In the lab, unstrained Cd3PCl3 (phase not stated) shows an optical gap of 2.7 eV (UV-visible absorption).
Task: estimate the HSE06 result for Cd3PCl3 [Pm, No. 6] (in the unit cell of Cd3AsCl3).
Answer: calculated E_gap 2.1 eV